DFT results

LaPt4In in F-43m
functional: DFT (PBEsol)
density of states within about 0.4 eV of the Fermi level: 0.446 states/eV per atom

N3 W2 in P63/mmc, no. 194, Nb-on-W substitution (Nb_W), 1 in 16
functional: optB88-vdW
density of states within about 0.4 eV of the Fermi level: 0.395 states/eV per atom

NbW3Mo8 in Cmmm, (010) surface, 14.1 Å film
functional: BEEF-vdW
work function: 4.3 eV

Ir1 Np1 Sn1 in P-62m, no. 189, (10-10) face, 6.3 Å film
functional: PBEsol+SOC
density of states within about 0.2 eV of the Fermi level: 2.264 states/eV per atom
largest spin moment on one atom: 3.403 μB
largest orbital moment on one atom, in size: 3.516 μB

Pb2 Se2 Sr1 Te1 in Imm2, no. 44
functional: DFT (PBEsol)
bulk modulus: 47 GPa

KAu2PSe4 in I222
functional: evGW0@r2SCAN
calculated widest gap near the Fermi level: 2.169 eV
calculated gap between filled and empty levels: 2.169 eV

Nb3 V2 W3 in Cmmm, no. 65
functional: rMS-RPBEl
volume: 16 Å³/atom

Sc2SiS in R-3m, (11-20) surface, 7.4 Å film
functional: DFT (PBEsol)
surface energy: 1.5 J/m2

Cr1 Ti1 V2 in P4/mmm, no. 123, (110) face, 4.1 Å film
functional: HSE06 hybrid DFT
work function: 4.5 eV

Au1 Ti1 in P4/mmm, no. 123
functional: DFT (PBEsol)
density of states within about 0.4 eV of the Fermi level: 1.201 states/eV per atom

Li2 O3 Pb1, (010) film, about 14 Å thick, with Sn for the outermost Pb
functional: DFT (PBEsol)
mean distance to the nearest neighbour: 2.023 Å
height between the outermost atoms: 12.47 Å
distance from a replaced site to the nearest atom of the rest of the film: 1.917 Å

Bi3 Ga3 In1 P1 in Amm2, no. 38
functional: DFT (PBEsol)
volume: 30 Å³/atom

ordered Rb0.5Na0.5PbAs in P3m1, no. 156, Sb-on-Pb substitution (Sb_Pb) (site 2 of 2), 1 in 8
functional: DFT (PBEsol)
remark: doubtful
substitution energy: 0.3 eV

Rh8 V3 W1 in C2/m, no. 12
functional: r2SCAN+SOC
remark: doubtful: it includes the strain energy of another functional's geometry
energy of mixing from WRh2 and VRh2 in the I4/mmm structure: 0.702 meV/atom

La3AuAl3Si2 in P31m, neutral Al vacancy, 27-atom cell, from the pure elements
functional: DFT (PBEsol)
defect formation energy: 1.0 eV

Fe1 Ga3 Sc3 Sn2 in P-62m, no. 189, (10-10) face, 6.0 Å film
functional: r2SCAN+rVV10
surface energy: 1.2 J/m2

RhNiCu2 in R-3m, (11-20) surface, 6.4 Å film
functional: DFT (PBEsol)
work function: 4.6 eV

Ga2 In1 Se1 Te2 in Cm, no. 8, sheet, 2 layers
functional: r2SCAN+D3(BJ)
hole mass (harmonic mean over directions): 0.482 m_e

Ga5As2Sb3 in I-4m2, (100) surface, 4.2 Å film
functional: r2SCAN+rVV10
ionization energy: 4.9 eV

S5 Ta1 in P21/m, no. 11
functional: r2SCAN+D3(BJ)
mean spacing of the layers: 6.250 Å

Al3 As2 Sb1 in P63mc, no. 186, (10-10) face, 3.6 Å film
functional: DFT-LDA
ionization energy: 5.2 eV

As2 Ge1 Te4 in R-3m, no. 166, Br-on-Te substitution (Br_Te) (6-fold site), 1 in 16
functional: MACE-MPA-0 (machine-learned potential)
remark: doubtful: it includes the strain energy of another functional's geometry
substitution energy: -0.3 eV

F6 Ir1 Li1 in R-3, no. 148, Na-on-Li substitution (Na_Li), 1 in 4
functional: DFT (PBEsol)
density of states within about 0.4 eV of the Fermi level: 0.520 states/eV per atom
spin polarisation near the Fermi level: -91.64 %
net spin moment of the cell: 8 μB
largest spin moment on one atom: 0.988 μB

Li3SbS4 in I-42m, P substituting for Sb, 1 in 8
functional: r2SCAN meta-GGA
lattice constant a: 5.641 Å
lattice constant c: 10.82 Å
mean distance from the doped site to its 4 nearest neighbours: 2.059 Å
change in volume per atom: -1.289 %

C11b Ti2Pd
functional: PBEsol+DMFT
largest lasting moment of a d shell in the paramagnet: 0.109 μB
largest instantaneous moment of a d shell: 1.665 μB
mass enhancement of the quasiparticles: 1.176

Ir1 Sc1 Y1 in P-62m, no. 189, (10-10) face, 6.1 Å film
functional: r2SCAN+SOC
density of states within about 0.2 eV of the Fermi level: 1.100 states/eV per atom

Sb2 Se3, sheet
functional: r2SCAN meta-GGA
electron affinity: 3.8 eV

Ag2 O4 Se1 in Fddd, no. 70, Li-on-Ag substitution (Li_Ag), 1 in 8
functional: r2SCAN meta-GGA
calculated widest gap near the Fermi level: 1.013 eV
calculated gap between filled and empty levels: 1.013 eV

Mg2Cd2S3Te in P3m1, (11-20) surface, 4.2 Å film
functional: vdW-DF2
electron affinity: 3.9 eV

CaLaAgTe3 in P21/m
functional: DFT (PBEsol)
calculated band gap: 0.6 eV

Co4 Fe6 Ni1 Pd1 in P4mm, no. 99, Mn-on-Co substitution (Mn_Co) (next to 5 Co and 8 Fe), 12.5% Mn
functional: DFT (PBEsol)
density of states within about 0.4 eV of the Fermi level: 1.048 states/eV per atom
spin polarisation near the Fermi level: -45.47 %
net spin moment of the cell: 47.52 μB
largest spin moment on one atom: 2.859 μB

Ag1 In3 P2 Se2 in P-4m2, no. 115, Si-on-P substitution (Si_P), 1 in 8
functional: HSE06 hybrid DFT
calculated widest gap near the Fermi level: 0.756 eV
calculated gap between filled and empty levels: 0.000 eV